Simulation summary

At the r2SCAN on HSE06 geometries level, Ge on Al's site next to S on N's site in wurtzite AlN in P63mc (charge -1, spin 1/2, about Cs symmetry, nucleus: Al with 4 N at 1.86 to 1.91 Å, 4.79 Å from the atom with the most spin, mean of 3 alike) (remark: the sign means little, as η is near 1) shows a quadrupole coupling constant C_Q(²⁷Al) of -2.36 MHz.